tetragonal TaIr (I4$_1$/amd)
functional: PBEsol
lowest optical phonon at the zone centre (negative if imaginary): 110.6 cm⁻¹

trigonal Mg$_3$RhPt$_2$ (P$\bar{3}$m1)
functional: SevenNet-0 (machine-learned potential)
lowest optical phonon at the zone centre (negative if imaginary): 43.05 cm⁻¹

orthorhombic NbRu$_4$CuAl$_4$ (Amm2)
functional: PBEsol
lowest optical phonon at the zone centre (negative if imaginary): 92.39 cm⁻¹

tetragonal Mg$_4$La$_5$Al (P4/mmm)
functional: PBEsol
lowest optical phonon at the zone centre (negative if imaginary): 44.79 cm⁻¹

MnFe4PtNi4 (P4mm)
functional: SevenNet-l3i5 (machine-learned potential)
remark: doubtful: it relaxed to a cell whose proportions differ from the given one's by over 8%
lowest optical phonon at the zone centre (negative if imaginary): 65.05 cm⁻¹

monoclinic Ga$_4$AlAsSb$_4$ (Cm)
functional: PET-OMat-S+D3(BJ) (machine-learned potential)
lowest optical phonon at the zone centre (negative if imaginary): 47.79 cm⁻¹

trigonal RbCoBiCl$_6$ (P312)
functional: SevenNet-0 (machine-learned potential)
lowest optical phonon at the zone centre (negative if imaginary): 33.24 cm⁻¹

hexagonal Ca$_2$Ag (P$\bar{6}$2m)
functional: PET-OMat-S (machine-learned potential)
lowest optical phonon at the zone centre (negative if imaginary): 50.14 cm⁻¹